formula  case  theory  remark  decadic logarithm of the rate per available site in 1/s, from the gas phase over the barrier, at 1 Torr and 600 °C  decadic logarithm of the rate per available site in 1/s, from the gas phase over the barrier, at 1 Torr and 800 °C  decadic logarithm of the rate per available site in 1/s, from the gas phase over the barrier, at 1 Torr and 1000 °C  lg(k/s⁻¹), adsorbed state → TS, at 400 °C  lg(k/s⁻¹), adsorbed state → TS, at 600 °C  lg(k/s⁻¹), adsorbed state → TS, at 800 °C
H-covered Si(001)-(2×1) with rebonded SB step edges, apart from the reacting sites  reaction GeCl4(g) → GeCl3* + Cl* (dissociative adsorption) at two neighbouring rebonded atoms at a step's foot (bare Si and bare Si), 4.73 nm² cell  transition-state theory on HSE06-D3(BJ)//r2SCAN+rVV10  r2SCAN+rVV10 missed its lab check on barriers; a lower path may exist  4.2  3.8  3.6  11.7  11.9  11.9